| Compound | Case | Method | Remark | Enthalpy at 298 K relative to the separated reactants [kJ/mol] |
|---|---|---|---|---|
| gas-phase adduct of SiBr2(OH)2 with H2O preceding protonolysis to SiBr(OH)3 and HBr | spin singlet | PBE0-D3(BJ)//ωB97X-D3(BJ) | not checked against measurements | -31.6 |
| encounter complex of TaCl5 and GeH2 preceding the gas-phase insertion that yields Ta(GeH2Cl)Cl4 | spin singlet | PW6B95-D3(BJ)//ωB97X-D3(BJ) | not checked against measurements | -113.2 |
| the product complex of the gas-phase silylation Ti(CH3CH(CH3)O)4 + SiH4 → Ti(CH3CH(CH3)O)3(SiH3) + CH3CH(CH3)OH | singlet | PBE0-D3(BJ)//ωB97X-D3(BJ) | not checked against measurements | 92.5 |
| post-reaction complex of the gas-phase protolysis RuClF4 + HCl → RuCl2F3 + HF | quartet spin state | PBE0-D3(BJ)//ωB97X-D3(BJ) | not checked against measurements | -82.3 |
| the product complex of the gas-phase reaction WCl5 + Si(OSiH3)3 → WCl4 + SiCl(OSiH3)3 | triplet; second reactant: a molecular model of an E′ centre, which is a threefold Si with an unpaired electron; surface modeled: silica | ωB97M-V//ωB97X-D3(BJ) | not checked against measurements; strong spin-orbit coupling is left out | -304.7 |
| the product complex of the gas-phase ligand exchange SiH2(CH2CH3)(N(CH3)2) + Zn(C2H5)2 → SiH(CH2CH3)2(N(CH3)2) + ZnH(C2H5) | singlet | r2SCAN-D4//ωB97X-D3(BJ) | not checked against measurements | -72.1 |
| reactant complex of the gas-phase insertion Pt(CH3)2(cod) + SiHCl → Pt(SiHClCH3)(CH3)(cod) | singlet; cod: 1,5-cyclooctadiene | PBE0-D3(BJ)//ωB97X-D3(BJ) | not checked against measurements | -104.2 |
| Nb(CH3O)5···NH2 pre-reaction complex for gas-phase abstraction leading to Nb(CH3O)4(HCHO) + NH3 | doublet state | r2SCAN-D4//ωB97X-D3(BJ) | not checked against measurements | -58.0 |